Simulation summary

## amorphous InGaZnO_x (In/Ga/Zn molar ratio 3/1/2), O atom (bonded to 3 In and 1 Ga; to 2 In and 1 Ga without the defect; 2.89 Å from the defect) at an O vacancy (charge 0; the missing O was bonded to 2 In and 2 Zn; nearest metals Zn at 1.7 Å, In at 2.0 Å, Zn at 2.3 Å, In at 2.5 Å and In at 3.2 Å)
LAK on r2SCAN geometries results
remark: such values missed their lab check; a learned potential made the glass; it may ionize in a larger cell
electric quadrupole coupling constant C_Q of the O-17 nucleus: 2.72 MHz

## amorphous InGaZnO_x (In/Ga/Zn molar ratio 1/3/2), O atom (bonded to 2 Ga and 1 Zn at 1.83 to 1.90 Å), defect-free, quenched sample 7
r2SCAN with semicore states results
remark: such values missed their lab check; a learned potential made the glass
electric quadrupole coupling constant C_Q of the O-17 nucleus: 4.98 MHz

## amorphous In-Zn oxide (In:Zn = 1:2), O atom (bonded to 1 In and 3 Zn; 3.59 Å from the defect) at an O vacancy holding two H (charge +2; as one H on metal and a hydroxyl; the missing O was bonded to 2 In and 2 Zn; nearest metals Zn at 2.0 Å, In at 2.1 Å, In at 2.6 Å, Zn at 3.0 Å and Zn at 3.0 Å)
r²SCAN results
remark: such values missed their lab check; a learned potential made the glass
electric quadrupole coupling constant C_Q of the O-17 nucleus: 1.96 MHz
quadrupolar asymmetry: 0.77

## amorphous InGaZnO_x (In/Ga/Zn molar ratio 2/2/1), O atom (bonded to 1 In and 2 Ga at 1.80 to 2.15 Å), defect-free, quenched sample 5
r²SCAN results
remark: such values missed their lab check; a learned potential made the glass
electric quadrupole coupling constant C_Q of the O-17 nucleus: 5.20 MHz
quadrupolar asymmetry: 0.21

## amorphous InGaZnO_x (In/Ga/Zn molar ratio 10/1/1), O atom (bonded to 4 In; 2.98 Å from the defect) at an O vacancy (charge +2; the missing O was bonded to 3 In and 1 Zn; nearest metals Zn at 2.1 Å, In at 2.2 Å, In at 2.3 Å, In at 2.3 Å and Ga at 3.4 Å)
HSE06 on r2SCAN geometries results
remark: such values missed their lab check; a learned potential made the glass
electric quadrupole coupling constant C_Q of the O-17 nucleus: -2.03 MHz

## InGaZnO4 in the amorphous state, O atom (bonded to 2 In and 1 Ga; 2.81 Å from the defect) at an O vacancy holding one H (charge +1; as H on metal; the missing O was bonded to 3 In and 1 Ga; nearest metals In at 1.9 Å, In at 2.1 Å, Ga at 2.4 Å, In at 2.4 Å and Ga at 3.3 Å)
LAK on r2SCAN geometries results
remark: such values missed their lab check; a learned potential made the glass; includes a lasting rearrangement of the glass
electric quadrupole coupling constant C_Q of the O-17 nucleus: 4.78 MHz

## amorphous InGaZnO_x (In/Ga/Zn molar ratio 1/2/1), O atom (bonded to 2 In and 1 Ga; 3.64 Å from the defect) at interstitial H (charge -1; as a hydroxyl; nearest metals Ga at 2.4 Å, In at 2.5 Å, Ga at 3.0 Å, In at 3.3 Å and Ga at 3.3 Å)
HSE06 on r2SCAN geometries results
remark: such values missed their lab check; a learned potential made the glass; metals trap two of the electrons, and in HSE06 such forms are almost never as stable as charge +1; includes a lasting rearrangement of the glass
electric quadrupole coupling constant C_Q of the O-17 nucleus: 5.64 MHz

## amorphous In-Zn-O with In:Zn = 1:3, O atom (bonded to 3 In and 1 Zn at 2.15 to 2.17 Å), defect-free, quenched sample 4
r²SCAN results
remark: such values missed their lab check; a learned potential made the glass
electric quadrupole coupling constant C_Q of the O-17 nucleus: 1.80 MHz
quadrupolar asymmetry: 0.61

## amorphous In-Zn-O with In:Zn = 1:1, O atom (bonded to 2 In and 1 Zn; 2.53 Å from the defect) at an O vacancy holding two H (charge 0; as two H on metals; the missing O was bonded to 3 In and 1 Zn; nearest metals Zn at 1.9 Å, In at 2.1 Å, In at 2.2 Å, In at 2.7 Å and Zn at 3.2 Å)
HSE06 on r2SCAN geometries results
remark: such values missed their lab check; a learned potential made the glass; the sign means little, as η is near 1
electric quadrupole coupling constant C_Q of the O-17 nucleus: 3.54 MHz

## amorphous InGaZnO_x (In/Ga/Zn molar ratio 2/1/3), O atom (bonded to 1 In and 2 Ga; 3.24 Å from the defect) at interstitial H (charge -1; as H on metal; nearest metals In at 1.7 Å, Ga at 2.6 Å, Zn at 2.7 Å, Ga at 2.8 Å and Zn at 3.1 Å)
r²SCAN results
remark: such values missed their lab check; a learned potential made the glass; usually not the lowest form at this charge; includes a lasting rearrangement of the glass
electric quadrupole coupling constant C_Q of the O-17 nucleus: 4.65 MHz
quadrupolar asymmetry: 0.77

## amorphous InGaZnO_x (In/Ga/Zn molar ratio 1/1/4), O atom (bonded to 1 In, 1 Ga and 1 Zn; 3.58 Å from the defect) at an O vacancy (charge +2; the missing O was bonded to 1 In, 1 Ga and 1 Zn; nearest metals Ga at 1.9 Å, In at 2.1 Å, Zn at 2.3 Å, Zn at 3.2 Å and Zn at 3.3 Å)
LAK on r2SCAN geometries results
remark: such values missed their lab check; a learned potential made the glass; includes a lasting rearrangement of the glass; the sign means little, as η is near 1
electric quadrupole coupling constant C_Q of the O-17 nucleus: -2.75 MHz

## amorphous In-Zn oxide (In:Zn = 1:5), O atom (bonded to 2 In and 1 Zn; 3.31 Å from the defect) at an O vacancy holding one H (charge +1; as H on metal; the missing O was bonded to 3 In; nearest metals In at 2.1 Å, In at 2.2 Å, In at 2.9 Å, In at 3.5 Å and Zn at 3.6 Å)
HSE06 on r2SCAN geometries results
remark: such values missed their lab check; a learned potential made the glass
electric quadrupole coupling constant C_Q of the O-17 nucleus: 5.54 MHz

## amorphous In-Ga-Zn oxide (In:Ga:Zn = 5:1:6), O atom (bonded to 2 In and 2 Zn; 2.80 Å from the defect) at an O vacancy holding one H (charge -1; as H on metal; the missing O was bonded to 1 In and 3 Zn; nearest metals Zn at 1.6 Å, Zn at 1.8 Å, In at 2.0 Å, Zn at 2.2 Å and Zn at 3.1 Å)
r²SCAN results
remark: such values missed their lab check; a learned potential made the glass; it may ionize in a larger cell; metals trap two of the electrons, and in HSE06 such forms are almost never as stable as charge +1
electric quadrupole coupling constant C_Q of the O-17 nucleus: -3.13 MHz
quadrupolar asymmetry: 0.79

## amorphous Ga-Zn oxide (Ga:Zn = 2:1), O atom (bonded to 3 Ga; 2.83 Å from the defect) at an O vacancy (charge +2; the missing O was bonded to 3 Ga; nearest metals Ga at 2.2 Å, Ga at 2.2 Å, Ga at 2.8 Å, Ga at 3.3 Å and Zn at 3.4 Å)
r²SCAN results
remark: such values missed their lab check; a learned potential made the glass; includes a lasting rearrangement of the glass
electric quadrupole coupling constant C_Q of the O-17 nucleus: 6.60 MHz
quadrupolar asymmetry: 0.21

## amorphous In-Ga-O with In:Ga = 1:1, O atom (bonded to 1 In and 2 Ga; 2.96 Å from the defect) at an O vacancy (charge +2; the missing O was bonded to 2 In and 1 Ga; nearest metals In at 2.2 Å, In at 2.2 Å, Ga at 2.3 Å, Ga at 3.5 Å and Ga at 3.5 Å)
HSE06 on r2SCAN geometries results
remark: such values missed their lab check; a learned potential made the glass
electric quadrupole coupling constant C_Q of the O-17 nucleus: 6.32 MHz

## amorphous In-Ga-O with In:Ga = 2:1, O atom (bonded to 2 In and 1 Ga; to 2 In and 2 Ga without the defect; 2.08 Å from the defect) at an O vacancy holding one H (charge -1; as H on metal; the missing O was bonded to 2 In and 1 Ga; nearest metals In at 1.4 Å, In at 1.9 Å, Ga at 2.2 Å, In at 3.4 Å and In at 3.4 Å)
HSE06 on r2SCAN geometries results
remark: such values missed their lab check; a learned potential made the glass; metals trap two of the electrons, and in HSE06 such forms are almost never as stable as charge +1
electric quadrupole coupling constant C_Q of the O-17 nucleus: 4.78 MHz